Calculated properties

| formula | space group | system | method | remark | result |
|---|---|---|---|---|---|
| amorphous Ga-Zn oxide (Ga:Zn = 5:1) | - | O atom (bonded to 3 Ga; 3.23 Å from the defect) at an O vacancy (charge +2; the missing O was bonded to 2 Ga and 1 Zn; nearest metals Ga at 1.8 Å, Zn at 2.4 Å, Ga at 2.5 Å, Ga at 3.2 Å and Ga at 3.5 Å) | DFT-r2SCAN | not checked against measurements; a learned potential made the glass; without the cell's charged background, about 0.2 eV higher per unit of positive charge; with the core hole its sign may differ | initial-state O 1s binding-energy shift (relative to its element's mean in the defect-free film) -0.14 eV; initial-state O 1s binding-energy shift (relative to the same atom without the defect) 0.20 eV |
| monoclinic hafnium oxide | P2₁/c | pair made of the O vacancy and W replacing Hf, O site type: 4 × Hf at mean 2.20 Å, spin polarization 2 μB at q = 0 and 3 μB at q = -1, metastable minimum used for q = -1 | DFT-HSE06 | from an extrapolated curve; such values missed their lab check | relaxation energy (charge -1, from the geometry of charge 0) 0.76 eV; Huang Rhys factor (charge -1, from the geometry of charge 0) 22 |